Computed values

LaMnNP (P4/nmm), +3% (001) biaxial strain
functional: LDA
atomic volume: 14.7 Å^3/atom